{"compound": "regular Si-O bond near the interface of SiO2 on Si(001)", "system": "0.7 Å into the amorphous SiO2 from interface 1, total charge 0, reaction: among the atoms of Si-O + H2O, a step that breaks O-H and forms Si-O and O-H", "method": "HISS", "remark": "one path at one site in one model; the reactants have a lower arrangement; not checked against measurements", "energy change of the reaction (products minus reactants) [eV]": 0.83}
{"compound": "near-interface dangling-bond defect on a Si atom bonded to three O atoms, in SiO2 on the polar (0001)/(000-1) surfaces of 4H-SiC", "system": "4.6 Å into the amorphous SiO2 from interface 1, the Si face, (0001), of 4H-SiC against SiO2, total charge 0, reaction: Si-H + NH3 → Si-NH2 + H2", "method": "DFT-HSE06", "remark": "one path at one site in one model; an end point may not be fully relaxed; the path dips below its start; not checked against measurements", "energy change of the reaction (products minus reactants) [eV]": -0.43}